First-principles data

## ordered Na₀.₅Li₀.₅NbO₃ in No. 146, -3.6% biaxial strain in the (0001) plane, other dimensions held
GGA-PBEsol results
mean distance to the nearest neighbour: 1.923 Å
shortest distance from Nb to its first shell of neighbours: 1.869 Å
longest distance from Nb to its first shell of neighbours: 2.078 Å

## TlCu₂TaS₄ in No. 40, +2.4% biaxial strain in the (001) plane, other dimensions held
GGA-PBEsol results
mean distance to the nearest neighbour: 2.395 Å
shortest distance from Tl to its first shell of neighbours: 3.061 Å
longest distance from Tl to its first shell of neighbours: 3.061 Å

## BiRuO₃ in No. 161, +4.5% shear strain between [0001] and [1-100]
r²SCAN results
mean distance to the nearest neighbour: 2.107 Å
shortest distance from Ru to its first shell of neighbours: 2.030 Å
longest distance from Ru to its first shell of neighbours: 2.100 Å

## Hf4AuCu in C2/m, -3% biaxial strain in the (001) plane, other dimensions held
GGA-PBE results
mean distance to the nearest neighbour: 2.829 Å
shortest distance from Cu to its first shell of neighbours: 2.795 Å
longest distance from Cu to its first shell of neighbours: 3.210 Å

## CaZn₂Ga₂ in No. 129, on the lattice of BaZn2Ga2
GGA-PBE results
mean distance to the nearest neighbour: 2.805 Å
mean distance from the Ca site to its 16 nearest neighbours: 3.516 Å

## La₄FeCuO₈ in No. 65, +1.6% biaxial strain in the (010) plane, other dimensions held
GGA-PBEsol results
mean distance to the nearest neighbour: 2.187 Å
shortest distance from Fe to its first shell of neighbours: 1.898 Å
longest distance from Fe to its first shell of neighbours: 1.898 Å

## chalcopyrite BeSnAs₂, +1% uniaxial strain along [110], other dimensions held
GGA-PBEsol results
mean distance to the nearest neighbour: 2.351 Å
shortest distance from As to its first shell of neighbours: 2.261 Å
longest distance from As to its first shell of neighbours: 2.269 Å

## TiNbGe₂ in No. 65, +1.2% shear strain between [010] and [001]
GGA-PBEsol results
mean distance to the nearest neighbour: 2.596 Å
shortest distance from Ti to its first shell of neighbours: 2.577 Å
longest distance from Ti to its first shell of neighbours: 2.577 Å

## MnP-type PtGe in Pnma, +1% biaxial strain in the (001) plane, other dimensions held
GGA-PBEsol results
mean distance to the nearest neighbour: 2.494 Å
shortest distance from Ge to its first shell of neighbours: 2.494 Å
longest distance from Ge to its first shell of neighbours: 2.687 Å

## palmierite-type Ba₃Nb₂O₈, +3.6% shear strain between [0001] and [1-100]
GGA-PBEsol results
mean distance to the nearest neighbour: 2.025 Å
shortest distance from O to its first shell of neighbours: 1.835 Å
longest distance from O to its first shell of neighbours: 1.852 Å

## ordered Cd₀.₄Zn₀.₆S₀.₆Se₀.₄ in No. 160, +3% uniaxial strain along [0001], other dimensions held
r²SCAN results
mean distance to the nearest neighbour: 2.420 Å
shortest distance from Cd to its first shell of neighbours: 2.538 Å
longest distance from Cd to its first shell of neighbours: 2.693 Å

## CuSnO₂ in No. 74, +2% biaxial strain in the (100) plane, other dimensions held
GGA-PBEsol results
mean distance to the nearest neighbour: 2.017 Å
shortest distance from O to its first shell of neighbours: 1.940 Å
longest distance from O to its first shell of neighbours: 1.940 Å

## SnGe2Se3 in P-3m1, +1% biaxial strain in the (0001) plane, other dimensions held
GGA-PBE results
mean distance to the nearest neighbour: 2.896 Å
shortest distance from Sn to its first shell of neighbours: 3.013 Å
longest distance from Sn to its first shell of neighbours: 3.013 Å

## AlSc₂Ga₃N₆ in No. 156, +2% uniaxial strain along [0001], other dimensions held
GGA-PBEsol results
mean distance to the nearest neighbour: 2.138 Å
shortest distance from Ga to its first shell of neighbours: 2.131 Å
longest distance from Ga to its first shell of neighbours: 2.168 Å

## MgSnN2 in P3m1, on the lattice of MgGeN2
GGA-PBEsol results
mean distance to the nearest neighbour: 1.954 Å
mean distance from the Sn site to its first shell of neighbours: 1.937 Å

## ThC in Fm-3m, on the lattice of ThN
r²SCAN results
mean distance to the nearest neighbour: 2.585 Å
mean distance from the C site to its 6 nearest neighbours: 2.585 Å

## TiReS₃Se in No. 156, -3% biaxial strain in the (0001) plane, other dimensions held
PBE+D3(BJ) results
mean distance to the nearest neighbour: 2.408 Å
shortest distance from Ti to its first shell of neighbours: 2.371 Å
longest distance from Ti to its first shell of neighbours: 2.516 Å

## ordered Ti₂In₀.₅Al₀.₅C in No. 187, +3% biaxial strain in the (0001) plane, other dimensions held
GGA-PBEsol results
mean distance to the nearest neighbour: 2.345 Å
shortest distance from C to its first shell of neighbours: 2.128 Å
longest distance from C to its first shell of neighbours: 2.143 Å

## ordered Hf₁.₅Ti₀.₅NbN₃ in No. 12, +3% uniaxial strain along [001], other dimensions held
r²SCAN results
mean distance to the nearest neighbour: 2.195 Å
shortest distance from Hf to its first shell of neighbours: 2.170 Å
longest distance from Hf to its first shell of neighbours: 2.269 Å

## Ag₇Cu₅Sn₃Sb in No. 25, +3.38% shear strain between [001] and [010]
GGA-PBE results
mean distance to the nearest neighbour: 2.806 Å
shortest distance from Ag to its first shell of neighbours: 2.723 Å
longest distance from Ag to its first shell of neighbours: 3.487 Å

## RbVBr3 in P63/mmc, on the lattice of RbVCl3
GGA-PBE results
mean distance to the nearest neighbour: 2.793 Å
mean distance from the Br site to its 2 nearest neighbours: 2.598 Å

## ordered LiTa₀.₅Nb₀.₅O₃ in No. 146, +3.6% shear strain between [0001] and [1-100]
GGA-PBE results
mean distance to the nearest neighbour: 1.954 Å
shortest distance from O to its first shell of neighbours: 1.897 Å
longest distance from O to its first shell of neighbours: 2.450 Å

## BaSrIrO₄ in No. 107, +1.5% shear strain between [110] and [001]
GGA-PBEsol results
mean distance to the nearest neighbour: 2.152 Å
shortest distance from Ba to its first shell of neighbours: 2.505 Å
longest distance from Ba to its first shell of neighbours: 2.852 Å

## NbCoTe₂, sheet, -1% biaxial strain in its plane
GGA-PBEsol results
mean distance to the nearest neighbour: 2.508 Å
height between the outermost atoms: 4.702 Å
shortest distance from Co to its first shell of neighbours: 2.448 Å
longest distance from Co to its first shell of neighbours: 2.818 Å

## NiF2 in P42/mnm, on the lattice of MnF2
GGA-PBEsol results
mean distance to the nearest neighbour: 2.098 Å
mean distance from the Ni site to its 6 nearest neighbours: 2.106 Å

## IrCo3Si4 in R3, +3% shear strain between [0001] and [1-100]
r²SCAN results
mean distance to the nearest neighbour: 2.316 Å
shortest distance from Co to its first shell of neighbours: 2.283 Å
longest distance from Co to its first shell of neighbours: 2.820 Å

## SnGe₂SeTe₂ in No. 156, +5.4% shear strain between [0001] and [1-100]
LDA results
mean distance to the nearest neighbour: 2.803 Å
shortest distance from Sn to its first shell of neighbours: 2.810 Å
longest distance from Sn to its first shell of neighbours: 2.833 Å

## TiTa₄VC₄ in No. 12, +2% biaxial strain in the (001) plane, other dimensions held
GGA-PBEsol results
mean distance to the nearest neighbour: 2.150 Å
shortest distance from Ti to its first shell of neighbours: 2.181 Å
longest distance from Ti to its first shell of neighbours: 2.206 Å

## TiCr₃Al₂C₂ in No. 156, +2.25% shear strain between [1-100] and [11-20]
GGA-PBEsol results
mean distance to the nearest neighbour: 2.128 Å
shortest distance from Al to its first shell of neighbours: 2.633 Å
longest distance from Al to its first shell of neighbours: 2.894 Å

## ordered Cd₀.₅Hg₀.₅S₀.₅Te₀.₅ in No. 160, +1.5% shear strain between [1-100] and [0001]
GGA-PBEsol results
mean distance to the nearest neighbour: 2.601 Å
shortest distance from Te to its first shell of neighbours: 2.763 Å
longest distance from Te to its first shell of neighbours: 2.815 Å

## TiMoSeS in P3m1, +1.5% uniaxial strain along [11-20], other dimensions held
GGA-PBEsol results
mean distance to the nearest neighbour: 2.466 Å
shortest distance from Mo to its first shell of neighbours: 2.446 Å
longest distance from Mo to its first shell of neighbours: 2.615 Å

## Nb4ZrN5 in Immm, on the lattice of Hf4ZrN5
GGA-PBE results
mean distance to the nearest neighbour: 2.246 Å
mean distance from the Nb site to its 6 nearest neighbours: 2.283 Å